PrAu2Si2 in I4/mmm by r2SCAN meta-GGA => Pr 5d PDOS at E_F (states/eV/Pr atom) 0.39, Au 5d PDOS at E_F (states/eV/Au atom) 0.078, Si 3p PDOS at E_F (states/eV/Si atom) 0.22
Sr14Al8As3 in R-3 by r2SCAN meta-GGA => Sr 4d PDOS at E_F (states/eV/Sr atom) 0.37, Al 3p PDOS at E_F (states/eV/Al atom) 0.19, As 4s PDOS at E_F (states/eV/As atom) 0.012, As 4p PDOS at E_F (states/eV/As atom) 0.042
Sr3ZnAl in Cmcm by r²SCAN+rVV10 => Sr 4d PDOS at E_F (states/eV/Sr atom) 0.53, Zn 3d PDOS at E_F (states/eV/Zn atom) 0.007, Al 3p PDOS at E_F (states/eV/Al atom) 0.91
Pb2P3O10 in Cm by r2SCAN meta-GGA => Pb 6s PDOS at E_F (states/eV/Pb atom) 0.63, Pb 6p PDOS at E_F (states/eV/Pb atom) 0.055, P 3p PDOS at E_F (states/eV/P atom) 0.021, O 2p PDOS at E_F (states/eV/O atom) 0.32
MnFeSn4 in I422 by r2SCAN meta-GGA => Mn 3d PDOS at E_F (states/eV/Mn atom) 0.67, Fe 3d PDOS at E_F (states/eV/Fe atom) 0.72, Sn 5s PDOS at E_F (states/eV/Sn atom) 0.040, Sn 5p PDOS at E_F (states/eV/Sn atom) 0.27
Ca2Pd6Te in C2/m by r2SCAN meta-GGA => Ca 3d PDOS at E_F (states/eV/Ca atom) 0.20, Pd 4d PDOS at E_F (states/eV/Pd atom) 0.43, Te 5s PDOS at E_F (states/eV/Te atom) 0.060, Te 5p PDOS at E_F (states/eV/Te atom) 0.74
CoTaSe2 in P21/c by r²SCAN+rVV10 => Co 3d PDOS at E_F (states/eV/Co atom) 0.14, Ta 5d PDOS at E_F (states/eV/Ta atom) 0.18, Se 4p PDOS at E_F (states/eV/Se atom) 0.031
Au5Al3 in Cm by r2SCAN meta-GGA => Au 5d PDOS at E_F (states/eV/Au atom) 0.058, Al 3p PDOS at E_F (states/eV/Al atom) 0.26